According to r²SCAN, Hf4Zn3Al in Pmm2 has a mean Bader basin volume (Hf) of 17.5 Å³, a mean Bader basin volume (Zn) of 19.6 Å³ and a mean Bader basin volume (Al) of 17.5 Å³.
According to r²SCAN, SrCaSi in Pnma has a mean Bader charge (Sr) of 1.30 e, a mean Bader charge (Ca) of 1.29 e and a mean Bader charge (Si) of -2.59 e.
According to r²SCAN+U, LaMn4O(BO3)3 in Cm has a density of 4.45 g/cm³.
At the r²SCAN level, Y2PtCu in Pmn21 shows a formation energy of -0.84 eV per atom.
According to r²SCAN, Sr2Pt4CuP3 in P-4m2 has a unscreened plasma energy of free electrons of 4.19 eV, a least unscreened plasma energy over polarisations of 3.01 eV, a lowest plasmon of 14.93 eV, a sunlight absorbed by an opaque piece of 49 %, a daylight through a 10 nm film of 33 % and a width of hyperbolic range of 0.00 eV.
According to r²SCAN, PuZnPO in R-3m has a nearest neighbours (Pu–O) of 2.33 Å and a nearest neighbours (Zn–P) of 2.39 Å.
According to r²SCAN, YSc2Cu3 in P4/mmm has a field gradient Vzz (Y) of -4.35 ×10²¹ V/m², a field gradient's asymmetry (Y) of 0.00, a field gradient Vzz (Sc) of 1.09 ×10²¹ V/m², a field gradient's asymmetry (Sc) of 0.00, a quadrupole coupling size (Sc) of 5.80 MHz and a highest NQR line (Sc) of 1.24 MHz.
At the r²SCAN level, SrPt2B2C in I4/mmm shows an interband ε2 (0.5 eV) of 11, an interband ε2 (0.75 eV) of 13, an interband ε2 (1 eV) of 17, an interband ε2 (1.25 eV) of 20, an interband ε2 (1.5 eV) of 20 and an interband ε2 (2 eV) of 19.